With r2SCAN, we obtain for CsLaO7Ru2 in P4/mmm, #123 a calculated minimum direct energy gap of 1.06 eV.

Calculations on Al3LiNi2 in P-3m1, #164 with PBE yield a density of 4.55 g/cc, an energy above the lowest-energy combination of other phases of 6 meV atom⁻¹, a cohesive energy of 4.10 eV atom⁻¹ and a total DOS at the Fermi energy of 0.29 per eV per atom.

Calculations on MnO4Ta in Pc, #7 with PBE yield a max. atomic moment of 3.10 Bohr magnetons, a magnetisation μ0M of 0.00 T and an energy gain of the FM state over the most stable alternative spin configuration of -27 meV per magnetic atom.

Calculations on NiS2Zn in Pc, #7 with r2SCAN+rVV10 yield a density of 4.29 g/cc and a cohesive energy of 3.81 eV atom⁻¹.